Simulation summary

[LDA] BiHgRbF₆ (space group P312) (remark: doubtful: it includes the strain energy of another functional's geometry): heat of formation = -2.29 eV per atom
[SevenNet-0 (machine-learned potential)] Ga₂AlNO₇ (space group Cm): heat of formation = -1.53 eV per atom
[r2SCAN] NbCuRhAl (space group P4mm): heat of formation = -0.49 eV per atom
[r2SCAN] HfInF₅ (space group Imm2): heat of formation = -3.35 eV per atom
[r2SCAN] TlPdMg₄ (space group I422): heat of formation = -0.21 eV per atom
[PBEsol] CoSc₆O₁₂ (space group R-3): heat of formation = -2.94 eV per atom
[r2SCAN] In₄Sr (space group I4/mmm): heat of formation = -0.41 eV per atom
[PBEsol] Hg₂Cd₂SSe₂Te (space group Amm2): heat of formation = -0.34 eV per atom
[HSE06] AgPt₂Y₂ (space group Immm): heat of formation = -1.06 eV per atom
[PBEsol] Zn₂Au₂SrMg (space group P-3m1): heat of formation = -0.52 eV per atom
[PBEsol] MoTiN (space group P4/mmm): heat of formation = -1.02 eV per atom
[MS-B86bl] ZrPtRuZn (space group F-43m): heat of formation = -0.66 eV per atom
[LDA] ZnNiSr₂N (space group P4/mmm): heat of formation = -0.53 eV per atom
[PBEsol] Mg₃GeN (space group Pm-3m): heat of formation = -0.50 eV per atom
[HSE06] MoTi₃ (space group Amm2) (remark: doubtful: it includes the strain energy of another functional's geometry): heat of formation = 0.02 eV per atom
[PBEsol] cubic lead fluoride: heat of formation = -2.36 eV per atom; vs lab value: formation enthalpy -675.99 kJ/mol (β, 298.15 K)